According to DFT-PBEsol, Mg₂HgZn₅Se₈ in P3m1, trigonal has a Debye temperature from elastic constants of 231.4 K.
At the PET-OMAD-S (machine-learned potential) level, Mg₅CdZn₄Sn₂ in I4/mmm, tetragonal shows a Debye temperature from elastic constants of 213.6 K.
According to rev-vdW-DF2, ordered Ba₀.₂₅Sr₀.₇₅Te in P4/mmm, tetragonal has a Debye temperature from elastic constants of 209.8 K.
According to DFT-PBEsol, SrYF₅ in P1̄, triclinic has a Debye temperature from elastic constants of 341.7 K.
At the HISS+SOC level, Na₂LiInI₄ in I4/mmm, tetragonal shows a Debye temperature from elastic constants of 146.5 K.
At the DFT-PBEsol level, IrBiP in P2₁/c, monoclinic shows a Debye temperature from elastic constants of 319.9 K.
At the DFT-PBEsol level, ordered Cs₀.₅K₀.₅S in Imm2, orthorhombic shows a Debye temperature from elastic constants of 127.7 K.
At the DFT-PBEsol level, Zr₂MoCu in Fm3̄m, cubic shows a Debye temperature from elastic constants of 334.4 K.
At the DFT-PBEsol level, Li₃Cl₂At in Imm2, orthorhombic shows a Debye temperature from elastic constants of 155.3 K.
According to DFT-PBEsol, Ca₄As₂HBr in R3̄m, rhombohedral has a Debye temperature from elastic constants of 264.4 K.
According to MACE-MPA-0 (machine-learned potential), Mn₆GaSn₂Si₃ in Cmmm, orthorhombic has a Debye temperature from elastic constants of 302.2 K.
According to MACE-MPA-0 (machine-learned potential), InGa₂As₂Sb in Cm, monoclinic has a Debye temperature from elastic constants of 228.8 K.